Computed values

Crystal	Space group	Case	Theory	Remark	Result
(10-10)-oriented hexagonal BaPtSb surface	P-6m2	outermost layer half a layer of Ba, subsurface Pt and, on the other side, outermost layer half a layer of Ba, subsurface Sb	r2SCAN+rVV10	-	mean surface energy γ 1.07 J m⁻²; mean direction-averaged surface stress (tensile positive) -0.6 N/m
(010)-oriented orthorhombic CsP$_7$ surface	Pbcm	outermost layer P, subsurface 2 P	r2SCAN+rVV10	-	out-of-plane displacement of outer phosphorus atoms (positive away from the slab centre) 0.11 angstrom
KNiGa2(PO4)3·2H2O	C2/c, monoclinic	(1 1 0) surface, outermost layer O, subsurface H, a half layer of O and P	r2SCAN+U	-	out-of-plane displacement of outer oxygen atoms (positive away from the slab centre) 0.47 angstrom
(0001)-oriented trigonal MoSeS surface	P-3m1	outermost layer S, subsurface Mo	r2SCAN+rVV10	-	cleavage energy E$_{cl}$ 23.1 meV/Å^2; direction-averaged surface stress (tensile positive) 0.2 N/m
(001)-oriented monoclinic CoSi$_3$P$_3$ surface	P2$_1$	outermost layer P, subsurface SiP, from the bulk band edges	r²SCAN	-	E$_{vac}$ − E$_{CBM}$ 4.3 eV
bixbyite In$_2$O$_3$	Ia-3	O$_{\mathrm{i}}$ center	HSE06	-	(+1/+2) CTL above the VBM 0.65 eV; (+1/+2) CTL below the CBM 1.95 eV; (0/+1) CTL above the VBM 1.03 eV; (0/+1) CTL below the CBM 1.58 eV; (-2/0) CTL above the VBM 2.47 eV; (-2/0) CTL below the CBM 0.13 eV
(10-10)-oriented trigonal Ba$_3$Hf$_2$TiO$_9$ surface	P-3m1	outermost layer half a layer of O, subsurface BaTiO, from the bulk band edges	r²SCAN	-	ionization potential (IP) 6.1 eV
tetragonal Cu$_2$GaBS$_4$	I-4	Vac$_{\mathrm{S}}$ center	DD-RSH-CAM	further charges may be stable	(0/+2) CTL above the VBM 0.73 eV; (0/+2) CTL below the CBM 2.81 eV; (-1/0) CTL above the VBM 2.39 eV; (-1/0) CTL below the CBM 1.15 eV; (-2/-1) CTL above the VBM 2.64 eV; (-2/-1) CTL below the CBM 0.90 eV
monoclinic MgZn$_3$O$_4$	Cm	Tm$_{\mathrm{Zn}}$ center, Wyckoff site 2a, (x, y, z) = (0.25, 0, 0.91), atomic chemical potentials minimizing the defect formation energy	r2SCAN with HSE06 band edges	-	energy of formation for net charge +1 with the electron chemical potential at the VBM -1.65 eV; energy of formation for net charge 0 with the electron chemical potential at the VBM 1.38 eV
triclinic Ge$_7$Si$_{25}$	P1	H$_{\mathrm{i}}$ center	HSE06	-	(-1/+1) CTL above the VBM 0.61 eV; (-1/+1) CTL below the CBM 0.45 eV
smithsonite (ZnCO$_3$)	R-3c	(10-14) facet, outermost layer O, subsurface ZnCO, from the bulk band edges	r²SCAN	-	ionization potential (IP) 7.3 eV
cubic Y$_2$O$_3$	-	Be$_{\mathrm{Y}}$ center, 8a site at (0, 0, 0)	r2SCAN with HSE06 band edges	-	(+2/+3) CTL above the VBM 0.72 eV; (+2/+3) CTL below the CBM 4.93 eV; (-1/0) CTL above the VBM 1.53 eV; (-1/0) CTL below the CBM 4.12 eV
(33-1)-oriented monoclinic ZnBe$_2$Se$_3$ surface	Cc	outermost layer ZnBe$_2$Se$_2$, subsurface Se, from the bulk band edges	HSE06	-	E$_{vac}$ − E$_{CBM}$ 2.9 eV
(110)-oriented tetragonal FeGa$_5$ surface	I4/mcm	outermost layer half a layer of Ga, subsurface Ga	r²SCAN	-	surface energy per unit area 0.8 J m⁻²
vacancy-ordered double perovskite Cs$_2$TeI$_6$	-	Nb$_{\mathrm{Te}}$ center	r2SCAN+rVV10 with HSE06 band edges	-	(0/+1) CTL above the VBM 0.80 eV; (0/+1) CTL below the CBM 0.97 eV
(110)-oriented L21 YCu$_2$In surface	-	outermost layer YCu$_2$In, subsurface YCu$_2$In	r²SCAN	-	direction-averaged surface stress (tensile positive) 1.8 N/m